Simulation summary

compound, symmetry, functional, remark, result
rhombohedral tungsten diboride, "R-3m, No. 166", PBEsol, without LO-TO splitting, highest zone-center phonon 925 cm⁻¹
CaMgRh2N2, Fmmm, MS-PBEl, -, formation energy -0.27 eV per atom